formula & symmetry & method & result \\
\hline
cubic Mo3Ti & #225 & DFT (PBE) & volumetric mass density 8.856 g/cc; average distance from each atom to its closest neighbor 2.734 angstrom; lattice constant a 6.315 angstrom; average nearest-neighbor distance at the 8-coordinate Ti site 2.734 angstrom \\
rhombohedral InScAl6N8 & #166 & DFT (PBE) & volumetric mass density 4.794 g/cc; average distance from each atom to its closest neighbor 2.086 angstrom; lattice constant a 2.978 angstrom; c 58.67 angstrom; average nearest-neighbor distance at the 6-coordinate Al site 2.072 angstrom \\